Task: estimate the B2GP-PLYP-D3(BJ)//ωB97X-D3(BJ) result for dissociative electron attachment to gas-phase SbOBr2 yielding O⁻ and SbBr2 (remark: not checked against measurements).
Answer: thermochemical onset at 0 K 1.42 eV

Task: estimate the PBE0-D3(BJ)//ωB97X-D3(BJ) result for dissociative electron attachment to gas-phase TeF3 yielding F⁻ and TeF2 (remark: not checked against measurements).
Answer: thermochemical onset at 0 K 0.04 eV

Task: estimate the r2SCAN-D4//ωB97X-D3(BJ) result for the gas-phase ion-pair formation e⁻ + InH2(OH2) → InH(OH2)⁺ + H⁻ + e⁻ (remark: not checked against measurements).
Answer: thermochemical onset at 0 K 8.04 eV

Task: estimate the B2GP-PLYP-D3(BJ)//ωB97X-D3(BJ) result for e + WOCl4(OH2) → H2O + WOCl4+ + 2e (dissociative ionization, gas phase) (remark: not checked against measurements).
Answer: thermochemical onset at 0 K 10.94 eV

Task: estimate the ωB97M-V//ωB97X-D3(BJ) result for the gas-phase dissociative ionization e⁻ + AcOEt → CH3C(O)OCH2⁺ + CH3 + 2 e⁻ (parent molecule: ethyl acetate).
Answer: thermochemical onset at 0 K 10.94 eV

Q: What does B2GP-PLYP-D3(BJ)//ωB97X-D3(BJ) give for the gas-phase ion-pair formation e⁻ + La(OMe)2 → La(OMe)⁺ + OCH3⁻ + e⁻ (remark: not checked against measurements)?
A: The thermochemical onset at 0 K is 8.53 eV.

Task: estimate the B2GP-PLYP-D3(BJ)//ωB97X-D3(BJ) result for Cl⁻ formation from gaseous CoCl(CO) by electron-induced ion-pair dissociation, leaving Co(CO)⁺ (remark: not checked against measurements).
Answer: thermochemical onset at 0 K 8.04 eV

Q: What does ωB97M-V//ωB97X-D3(BJ) give for the gas-phase dissociative electron attachment e⁻ + HfCl3(NMe2) → HfCl2(NMe2) + Cl⁻ (remark: not checked against measurements)?
A: The thermochemical onset at 0 K is 1.73 eV.